With r2SCAN, we obtain for Co3 Ge1 (Cmcm) (ferromagnetically ordered) (remark: doubtful: it relaxed to a cell whose proportions differ from the given one's by over 8%) a volume of 11.3 Å^3/atom.

With PBEsol, we obtain for InSeO3Cl (P21/m) a volume of 18.0 Å^3/atom.

With HSE12s, we obtain for Cr2 Fe1 O8 Sr1 (P3̄m1) (+1% uniaxial strain parallel to [112̄0]) a calculated E_gap of 0.00 eV.

Calculations on Au1 C1 Cl1 Se1 (Cmcm) (biaxially strained by -1.5% in the (010) plane) with rVV10 yield a volume of 25.3 Å^3/atom.